Calculated properties

Q: What does PBEsol give for CaTiIrGa (space group F-43m)?
A: The GH is 51.65 GPa, the VRH Young's modulus is 137.3 GPa, the elastic tensor component C11 is 188.2 GPa, the elastic tensor component C12 is 107.5 GPa, the elastic tensor component C44 is 60.92 GPa and the ν (Hill average) is 0.330.

Task: estimate the r2SCAN result for Ru3Ge (space group P63/mmc).
Answer: GH 18.99 GPa, VRH Young's modulus 55.66 GPa, elastic tensor component C11 304.8 GPa, elastic tensor component C12 286.2 GPa, elastic tensor component C13 204.1 GPa and elastic tensor component C33 458.8 GPa

Task: estimate the r²SCAN+D3(BJ) result for PtTeS4 (space group P-1).
Answer: GH 18.21 GPa, VRH Young's modulus 46.04 GPa and ν (Hill average) 0.264

Task: estimate the PBEsol result for CaSn3Se4 (space group Pm-3m).
Answer: GH 29.50 GPa, VRH Young's modulus 75.08 GPa, ν (Hill average) 0.273, polycrystalline longitudinal elastic wave velocity vl 4.092 km/s, transverse wave speed cT in a polycrystalline solid 2.288 km/s and Debye temperature ΘD from the average sound velocity 255.2 K

Q: What does PET-OMat-S (machine-learned potential) give for Rb2NiCl5 (space group I4mm)?
A: The GH is 5.80 GPa, the VRH Young's modulus is 14.80 GPa, the elastic tensor component C11 is 18.04 GPa, the elastic tensor component C12 is 7.12 GPa, the elastic tensor component C13 is 8.35 GPa and the elastic tensor component C33 is 15.59 GPa.

Q: What does MACE-MPA-0 (machine-learned potential) give for Sr2MgZn (space group P4/mmm)?
A: The GH is 16.93 GPa, the VRH Young's modulus is 41.34 GPa, the elastic tensor component C11 is 41.98 GPa, the elastic tensor component C12 is 13.03 GPa, the elastic tensor component C13 is 18.08 GPa and the elastic tensor component C33 is 40.00 GPa.

Task: estimate the PBEsol result for α-magnesium sesquicarbide.
Answer: GH 44.96 GPa, VRH Young's modulus 116.2 GPa, ν (Hill average) 0.292, polycrystalline longitudinal elastic wave velocity vl 8.251 km/s, transverse wave speed cT in a polycrystalline solid 4.470 km/s and Debye temperature ΘD from the average sound velocity 640.0 K

Task: estimate the PET-MAD-S 1.6 (machine-learned potential) result for silver tetracyanoborate (space group P-43m).
Answer: GH 3.25 GPa, VRH Young's modulus 9.51 GPa, elastic tensor component C11 42.73 GPa, elastic tensor component C12 41.09 GPa, elastic tensor component C44 7.36 GPa and ν (Hill average) 0.462

Q: What does SevenNet-l3i5 (machine-learned potential) give for SrYAu2Zn2 (space group C2/m)?
A: The GH is 15.90 GPa, the VRH Young's modulus is 43.16 GPa, the elastic tensor component C11 is 103.8 GPa, the elastic tensor component C12 is 67.89 GPa, the elastic tensor component C13 is 28.05 GPa and the elastic tensor component C33 is 51.32 GPa.

Q: What does MACE-MPA-0 (machine-learned potential) give for Cd4ZnO5 (space group R3m)?
A: The GH is 18.92 GPa, the VRH Young's modulus is 53.18 GPa, the elastic tensor component C11 is 120.3 GPa, the elastic tensor component C12 is 72.12 GPa, the elastic tensor component C13 is 75.52 GPa and the elastic tensor component C33 is 162.2 GPa.

Task: estimate the PET-OMAD-S (machine-learned potential) result for SrSiAs2 (space group I-42d).
Answer: GH 13.34 GPa, VRH Young's modulus 36.44 GPa, elastic tensor component C11 110.4 GPa, elastic tensor component C12 45.84 GPa, elastic tensor component C13 30.55 GPa and elastic tensor component C33 39.55 GPa

Q: What does MACE-MPA-0 (machine-learned potential) give for PdAgZn2 (space group Fm-3m)?
A: The GH is 24.34 GPa, the VRH Young's modulus is 67.87 GPa, the elastic tensor component C11 is 113.3 GPa, the elastic tensor component C12 is 103.6 GPa, the elastic tensor component C44 is 59.89 GPa and the ν (Hill average) is 0.394.

Q: What does PET-OMat-S (machine-learned potential) give for HfNb2Ge (space group Cmcm)?
A: The GH is 54.68 GPa, the VRH Young's modulus is 146.7 GPa, the ν (Hill average) is 0.342, the polycrystalline longitudinal elastic wave velocity vl is 4.816 km/s, the transverse wave speed cT in a polycrystalline solid is 2.363 km/s and the Debye temperature ΘD from the average sound velocity is 298.6 K.

Task: estimate the PET-MAD-S 1.6 (machine-learned potential) result for Ca3PbCu4As4F4 (space group I4mm).
Answer: GH 23.17 GPa, VRH Young's modulus 61.58 GPa, maximum zone-centre vibrational frequency of the computational cell 384.9 cm^-1, ν (Hill average) 0.329, polycrystalline longitudinal elastic wave velocity vl 3.948 km/s and transverse wave speed cT in a polycrystalline solid 1.994 km/s

Task: estimate the r2SCAN result for MgCu2TiS4 (space group I-4).
Answer: GH 21.51 GPa, VRH Young's modulus 59.03 GPa, elastic tensor component C11 96.81 GPa, elastic tensor component C12 64.78 GPa, elastic tensor component C13 68.51 GPa and elastic tensor component C33 97.05 GPa

Q: What does HSE06 give for RbBrF (space group I4/mmm)?
A: The GH is 7.16 GPa, the VRH Young's modulus is 19.10 GPa, the elastic tensor component C11 is 30.20 GPa, the elastic tensor component C12 is 10.55 GPa, the elastic tensor component C13 is 10.66 GPa and the elastic tensor component C33 is 52.34 GPa.

Task: estimate the CHGNet 0.3.0 (machine-learned potential) result for CoCuO3 (space group R-3).
Answer: GH 25.27 GPa, VRH Young's modulus 71.03 GPa, elastic tensor component C11 180.7 GPa, elastic tensor component C12 113.8 GPa, elastic tensor component C13 97.21 GPa and elastic tensor component C33 154.4 GPa

Q: What does MACE-MPA-0 (machine-learned potential) give for Fe2AlSi (space group P4/mmm)?
A: The GH is 129.3 GPa, the VRH Young's modulus is 325.7 GPa, the elastic tensor component C11 is 367.4 GPa, the elastic tensor component C12 is 151.5 GPa, the elastic tensor component C13 is 159.6 GPa and the elastic tensor component C33 is 356.1 GPa.

Q: What does SevenNet-l3i5 (machine-learned potential) give for K2SrSnBr6 (space group R3)?
A: The GH is 5.83 GPa, the VRH Young's modulus is 15.71 GPa, the elastic tensor component C11 is 25.72 GPa, the elastic tensor component C12 is 15.04 GPa, the elastic tensor component C13 is 13.57 GPa and the elastic tensor component C33 is 19.52 GPa.

Q: What does PET-MAD-S 1.6 (machine-learned potential) give for La8AgSn2 (space group C2/m) (remark: doubtful: it relaxed to a cell whose proportions differ from the given one's by over 8%)?
A: The GH is 13.49 GPa, the VRH Young's modulus is 36.42 GPa, the ν (Hill average) is 0.349, the polycrystalline longitudinal elastic wave velocity vl is 2.901 km/s, the transverse wave speed cT in a polycrystalline solid is 1.395 km/s and the Debye temperature ΘD from the average sound velocity is 147.5 K.

Task: estimate the PET-MAD-S 1.6 (machine-learned potential) result for Cd4ZnSTe4 (space group Imm2).
Answer: GH 15.68 GPa, VRH Young's modulus 41.95 GPa, ν (Hill average) 0.337, polycrystalline longitudinal elastic wave velocity vl 3.396 km/s, transverse wave speed cT in a polycrystalline solid 1.683 km/s and Debye temperature ΘD from the average sound velocity 177.7 K

Task: estimate the SevenNet-l3i5 (machine-learned potential) result for Ta3NbNi4Si4 (space group Pm).
Answer: GH 77.25 GPa, VRH Young's modulus 206.4 GPa, maximum zone-centre vibrational frequency of the computational cell 395.1 cm^-1, ΔH_mix relative to NbNiSi (Pnma) and TaNiSi (Pnma) -1.303 meV atom⁻¹, ν (Hill average) 0.336 and polycrystalline longitudinal elastic wave velocity vl 5.587 km/s

Q: What does PET-OMAD-S (machine-learned potential) give for La4AuAg2Ga (space group R-3m)?
A: The GH is 7.50 GPa, the VRH Young's modulus is 21.60 GPa, the elastic tensor component C11 is 74.96 GPa, the elastic tensor component C12 is 54.78 GPa, the elastic tensor component C13 is 47.56 GPa and the elastic tensor component C33 is 84.56 GPa.

Q: What does PBEsol give for In6As5P (space group P31m)?
A: The GH is 26.12 GPa, the VRH Young's modulus is 67.97 GPa, the maximum zone-centre vibrational frequency of the computational cell is 304.1 cm^-1, the ΔH_mix relative to InP (P63mc) and InAs (P63mc) is 1.795 meV atom⁻¹, the ν (Hill average) is 0.301 and the HV (empirical estimate) is 3.945 GPa.